## La$_{3}$Al [Pm$\bar{3}$m, No. 221]
r2SCAN results
density: 5.95 g/cm³
energy above competing phases: 39 meV/atom
cohesive energy: 4.07 eV/atom
states at Fermi level: 1.45 per eV per atom
measured: density = 5.576 g/cm³ (cubic, X-ray density)

## V$_{6}$Mo$_{5}$Ru [Immm, No. 71], (011)-oriented surface
r2SCAN results
work function: 3.88 eV